| compound | case | functional | remark | segregation energy from a substitutional site in bulk Ir (negative if bound) [eV] |
|---|---|---|---|---|
| W at the Σ5 (310)[001] symmetric tilt grain boundary in fcc Ir | substituting for Ir 2.3 Å from the boundary plane, one solute atom per 0.94 nm² | DFT (r2SCAN) | this method missed its lab check | -0.02 |